Computed values

ωB97X-D3(BJ) run on gaseous GeMe3(NiPr2)⁺, doublet, cation of: (diisopropylamino)trimethylgermane finished: zero-point vibrational energy = 8.379 eV
DFT-r2SCAN run on tantalum monocarbide (TaC) [Fm-3m], Ar_i migration, at rest Ar takes a site of C and pushes that atom out, at the highest saddle for diffusion in three dimensions, Ar next to 4 C and 4 Ta finished: partial charge on argon from Bader analysis = -0.29 e, QTAIM atomic basin volume of Ar = 11.1 Å^3
DFT-r2SCAN run on silicon (Si), In–Ni defect pair (In_Si–Ni_i), net spin 0 μB at charge +1 and 1 μB at charge 0 (remark: such values missed their lab check) finished: emission bandwidth at 0 K for electron capture by a center of charge +1 = 0.09 eV
HSE06 ΔSCF on r2SCAN+rVV10 geometries run on surface-fluorinated monoclinic HfO2(001) bearing 7.6 bridging fluorine atoms per square nanometer, Si atom (in C6H15O3Si; bonded to 3 O, and to O of the surface) of reacted Si(OEt)4 (split into C6H15O3Si (on Hf and O) and C2H5O (on Hf)), coverage 0.95 per nm² (remark: not checked against measurements; one of several forms of this termination; the surface is metastable, as it has a lower form; other products may be lower) finished: core-level Si 2p3/2 binding-energy shift (relative to Si bonded to 4 O in gaseous Si(OEt)4) = 0.94 eV
r2SCAN-D4/SMD//B3LYP-D4 run on cleavage of the Si–O bond in Si(OH)3-OH by aqueous H3PO4, 1 further explicit water, etchant at 1 mol/L, associative path (remark: this method missed its lab check) finished: G_rel of the reactant complex (RC) at 25 °C, with the infinitely separated reactants set to zero = 2.9 kJ mol⁻¹, free energy of intermediate 1 (adduct) at 25 °C with respect to the separated reactants = 44.9 kJ mol⁻¹, ΔG of TS2 vs. separated reactants (H transfer, 25 °C) = 46.9 kJ mol⁻¹, ΔG(IM2) relative to isolated reactants (adduct, T = 25 °C) = 30.3 kJ mol⁻¹, ΔG(TS3, Si–O cleavage) vs. separated reactants at 25 °C = 35.2 kJ mol⁻¹, product-complex free energy at 25 °C, referenced to the free reactants = 5.4 kJ mol⁻¹
ωB97M-V//r2SCAN+rVV10 run on GaF3(01-12) at its sixfold site, reaction Ga(C2H5)* + F* + C2H6(g) → Ga(C2H5)2* + HF(g) at a top Ga atom (originally bonded to 6 F), 2.01 nm² cell (remark: not checked against measurements; a state may be metastable) finished: energy of reaction for ligand uptake = 2.62 eV
r2SCAN ΔSCF on r2SCAN+rVV10 geometries run on GaN(10-10) with 1 ML of NH2 on Ga and 1 ML of H on N (1 ML = one per top-layer atom of that element), C atom (in C5H7O2, which has no bond to the surface; bonded to O and 2 C; one of 2 alike) of reacted acetylacetone (enol) (split into C5H7O2 (with no bond to the surface) and H (on N)), coverage 1.01 per nm² (remark: its lab check passed, but had no case like this; other products may be lower) finished: BE(C 1s) relative to E_vac of the surface prior to adsorption (single-line experimental calibration) = 290.79 eV
DFT-r2SCAN run on amorphous In-Zn oxide (In:Zn = 1:3), Zn atom (bonded to 4 O; 3.27 Å from the defect) at interstitial H (charge +1; as a hydroxyl; nearest metals Zn at 2.2 Å, Zn at 2.3 Å, Zn at 2.5 Å, Zn at 2.7 Å and Zn at 2.7 Å) (remark: such values missed their lab check; a learned potential made the glass) finished: QCC C_Q for Zn-67 = 27.0 MHz, EFG asymmetry parameter η = 0.64